## SiH2I2(a) → SiHI2(a) + H(a) on Si-terminated TaSi2(10-12) predosed to a coverage of 7.9 Br atoms/nm², slab cell with a surface area of 1.53 nm²
RPBE//rev-vdW-DF2 results
remark: the surface itself rearranges; an adsorbed state may be short-lived; it may split as it lands; the layer has a lower arrangement that the search missed; the layer rearranges into a higher form than its reference, and a lower one may exist; may include a further rebuilding of the surface; the barrier may be far too high, as the top wasn't joined to the reactant; no saddle, as the path falls straight to the products; the reactant is unbound in this method, so this means little
energy barrier of the proposed pathway from the adsorbed reactant: 3.43 eV